Calculated properties

When the gas-phase ion-pair formation e⁻ + MoCpMe(CO) → MoCp(CO)⁺ + CH3⁻ + e⁻ is calculated with CCSD(T)//ωB97X-D3(BJ) (remark: not checked against measurements; some of this molecule's thresholds have a large triples correction; a ground state's spin is unsure), the 0 K thermochemical threshold energy is 8.85 eV. We ran PBE0-D3(BJ)//ωB97X-D3(BJ) on the gas-phase dissociative ionization e⁻ + ScEt2(NH2) → ScEt2⁺ (rearranged) + NH2 + 2 e⁻ (remark: not checked against measurements) and found that its 0 K thermochemical threshold energy is 9.57 eV. We ran ωB97M-V//ωB97X-D3(BJ) on the gas-phase dissociative ionization e⁻ + Pt(CO)3(py) → Pt(CO)3⁺ + pyridine + 2 e⁻ (py: pyridine) (remark: not checked against measurements) and found that its 0 K thermochemical threshold energy is 8.69 eV. We ran PBE0-D3(BJ)//ωB97X-D3(BJ) on the gas-phase ion-pair formation e⁻ + P(NEtMe)2(OH) → P(NEtMe)(OH)⁻ + NEtMe⁺ (rearranged) + e⁻ (remark: not checked against measurements) and found that its 0 K thermochemical threshold energy is 7.73 eV. We ran CCSD(T)//ωB97X-D3(BJ) on the gas-phase dissociative ionization e⁻ + HfCl2(OMe)2 → HfCl2(OMe) + OCH3⁺ (rearranged) + 2 e⁻ (remark: not checked against measurements) and found that its 0 K thermochemical threshold energy is 12.48 eV. We ran PBE0-D3(BJ)//ωB97X-D3(BJ) on the gas-phase dissociative electron attachment e⁻ + Ru(vtms)(CO)3 → Ru(CO)3⁻ + SiMe3(vinyl) (vtms: vinyltrimethylsilane) (remark: not checked against measurements) and found that its 0 K thermochemical threshold energy is -0.07 eV. We ran r2SCAN-D4//ωB97X-D3(BJ) on the gas-phase dissociative ionization e⁻ + BMe2(OPh) → BMe(OPh) + CH3⁺ + 2 e⁻ (remark: not checked against measurements) and found that its 0 K thermochemical threshold energy is 14.25 eV. When F⁻ formation from gaseous NbFCl4 by electron-induced ion-pair dissociation, leaving NbCl4⁺ is calculated with CCSD(T)//ωB97X-D3(BJ) (remark: not checked against measurements; some of this molecule's thresholds have a large triples correction), the 0 K thermochemical threshold energy is 8.95 eV. We ran B2GP-PLYP-D3(BJ)//ωB97X-D3(BJ) on the gas-phase dissociative ionization e⁻ + BBr3(NHMe2) → BBr3⁺ + HNMe2 + 2 e⁻ (remark: not checked against measurements) and found that its 0 K thermochemical threshold energy is 11.80 eV. When the gas-phase ion-pair formation e⁻ + MoMe6 → MoMe5⁺ (rearranged) + CH3⁻ + e⁻ is calculated with CCSD(T)//ωB97X-D3(BJ) (remark: not checked against measurements), the 0 K thermochemical threshold energy is 7.74 eV. When the gas-phase dissociative electron attachment e⁻ + GeMe3(SMe) → GeMe2(SMe) + CH3⁻ is calculated with CCSD(T)//ωB97X-D3(BJ) (remark: not checked against measurements), the 0 K thermochemical threshold energy is 3.31 eV. When the gas-phase dissociative electron attachment e⁻ + Hf(OMe)4(PMe3) → Hf(OMe)3(PMe3) + OCH3⁻ is calculated with r2SCAN-D4//ωB97X-D3(BJ) (remark: not checked against measurements), the 0 K thermochemical threshold energy is 3.38 eV. When the gas-phase dissociative electron attachment e⁻ + AlCl2(dmp) → AlCl(dmp) + Cl⁻ (dmp: 3-dimethylaminopropyl) is calculated with CCSD(T)//ωB97X-D3(BJ) (remark: not checked against measurements), the 0 K thermochemical threshold energy is 1.90 eV. We ran CCSD(T)//ωB97X-D3(BJ) on ion-pair production in the gas phase (e + Ni(C2H4)(CO)2 → CO⁺ + Ni(C2H4)(CO)⁻ + e) (remark: not checked against measurements; some of this molecule's thresholds have a large triples correction; spin-contaminated) and found that its 0 K thermochemical threshold energy is 15.32 eV. When the gas-phase dissociative electron attachment e⁻ + Sn(allyl)Me3 → SnMe3 + allyl⁻ is calculated with CCSD(T)//ωB97X-D3(BJ) (remark: not checked against measurements), the 0 K thermochemical threshold energy is 1.95 eV. We ran B2GP-PLYP-D3(BJ)//ωB97X-D3(BJ) on the gas-phase dissociative ionization e⁻ + Zr(NMe2)(OH) → Zr(OH) + NMe2⁺ (rearranged) + 2 e⁻ (remark: not checked against measurements; a ground state's spin is unsure; spin-contaminated) and found that its 0 K thermochemical threshold energy is 9.55 eV. When the gas-phase dissociative ionization e⁻ + B(iPr)3 → B(iPr)2 + iPr⁺ + 2 e⁻ is calculated with ωB97M-V//ωB97X-D3(BJ) (remark: not checked against measurements), the 0 K thermochemical threshold energy is 11.40 eV. When the gas-phase dissociative electron attachment e⁻ + ScCl2(OtBu) → ScCl2 + OtBu⁻ is calculated with PBE0-D3(BJ)//ωB97X-D3(BJ) (remark: not checked against measurements), the 0 K thermochemical threshold energy is 3.46 eV. We ran CCSD(T)//ωB97X-D3(BJ) on the gas-phase dissociative electron attachment e⁻ + WCp(NO) → W(NO)⁻ + Cp (remark: not checked against measurements; some of this molecule's thresholds have a large triples correction; a ground state's spin is unsure) and found that its 0 K thermochemical threshold energy is 2.37 eV. When the gas-phase ion-pair formation e⁻ + WO(NMe2)2 → WO(NMe2)⁻ + NMe2⁺ (rearranged) + e⁻ is calculated with r2SCAN-D4//ωB97X-D3(BJ) (remark: not checked against measurements; a ground state's spin is unsure), the 0 K thermochemical threshold energy is 9.11 eV. When the gas-phase ion-pair formation e⁻ + SiI(NMe2) → SiI⁻ + NMe2⁺ (rearranged) + e⁻ is calculated with CCSD(T)//ωB97X-D3(BJ) (remark: not checked against measurements), the 0 K thermochemical threshold energy is 8.16 eV. When the gas-phase dissociative ionization e⁻ + AsMe2(NEtMe) → AsMe2 + NEtMe⁺ (rearranged) + 2 e⁻ is calculated with B2GP-PLYP-D3(BJ)//ωB97X-D3(BJ) (remark: not checked against measurements), the 0 K thermochemical threshold energy is 7.58 eV. When the gas-phase dissociative electron attachment e⁻ + SbMe2(NHtBu) → SbMe(NHtBu)⁻ + CH3 is calculated with r2SCAN-D4//ωB97X-D3(BJ) (remark: not checked against measurements), the 0 K thermochemical threshold energy is 1.36 eV. We ran PBE0-D3(BJ)//ωB97X-D3(BJ) on the gas-phase ion-pair formation e⁻ + Y(NH2)(NMe2)2 → Y(NH2)(NMe2)⁺ + NMe2⁻ + e⁻ (remark: not checked against measurements) and found that its 0 K thermochemical threshold energy is 8.31 eV. We ran CCSD(T)//ωB97X-D3(BJ) on the gas-phase dissociative electron attachment e⁻ + Ti(iPr)Cl3 → Ti(iPr)Cl2⁻ (rearranged) + Cl (remark: not checked against measurements; some of this molecule's thresholds have a large triples correction) and found that its 0 K thermochemical threshold energy is 3.10 eV. We ran PBE0-D3(BJ)//ωB97X-D3(BJ) on the gas-phase dissociative ionization e⁻ + YCl2(NHtBu) → YCl(NHtBu)⁺ (rearranged) + Cl + 2 e⁻ (remark: not checked against measurements) and found that its 0 K thermochemical threshold energy is 10.85 eV. We ran CCSD(T)//ωB97X-D3(BJ) on the gas-phase dissociative ionization e⁻ + AlMe3(py) → AlMe3 + pyridine⁺ + 2 e⁻ (py: pyridine) (remark: not checked against measurements) and found that its 0 K thermochemical threshold energy is 10.33 eV. We ran B2GP-PLYP-D3(BJ)//ωB97X-D3(BJ) on the gas-phase ion-pair formation e⁻ + Zr(NH2)(NMe2) → Zr(NH2)⁻ + NMe2⁺ (rearranged) + e⁻ (remark: not checked against measurements; a ground state's spin is unsure; spin-contaminated) and found that its 0 K thermochemical threshold energy is 9.20 eV. When the gas-phase dissociative electron attachment e⁻ + V(O)Et3 → VEt3 + O⁻ is calculated with PBE0-D3(BJ)//ωB97X-D3(BJ) (remark: not checked against measurements), the 0 K thermochemical threshold energy is 4.89 eV. When the gas-phase ion-pair formation e⁻ + InBr3(NCMe) → InBr3⁻ + MeCN⁺ + e⁻ (NCMe: acetonitrile) is calculated with CCSD(T)//ωB97X-D3(BJ) (remark: not checked against measurements), the 0 K thermochemical threshold energy is 10.58 eV. We ran PBE0-D3(BJ)//ωB97X-D3(BJ) on the gas-phase dissociative electron attachment e⁻ + BMe2(dmp) → BMe2⁻ + dmp (dmp: 3-dimethylaminopropyl) (remark: not checked against measurements) and found that its 0 K thermochemical threshold energy is 4.85 eV. We ran B2GP-PLYP-D3(BJ)//ωB97X-D3(BJ) on the gas-phase dissociative ionization e⁻ + CrCp(OH) → CrCp + OH⁺ + 2 e⁻ (remark: not checked against measurements) and found that its 0 K thermochemical threshold energy is 17.34 eV.